alpha-barium aluminum pentafluoride was studied in r²SCAN, where its electron effective mass m* equals 0.50 m_e.
Zr3NiIr2InGa2 [Amm2] was studied in r²SCAN, where its ⟨q_Bader⟩(Zr) equals 1.67 e, its ⟨q_Bader⟩(Ni) equals -0.87 e, its ⟨q_Bader⟩(Ir) equals -1.93 e, its ⟨q_Bader⟩(In) equals -0.07 e and its ⟨q_Bader⟩(Ga) equals -0.10 e.
Dy6Ni2Ga [Immm] was studied in r²SCAN, where its bulk resistivity times mean free path along the axis where the product is largest equals 42.7 ×10⁻¹⁶ Ω m².
Li6Zn3(BO3)4 [P-1] was studied in r²SCAN, where its ⟨q_Bader⟩(Li) equals 0.90 e, its ⟨q_Bader⟩(Zn) equals 1.32 e, its ⟨q_Bader⟩(B) equals 2.41 e and its ⟨q_Bader⟩(O) equals -1.58 e.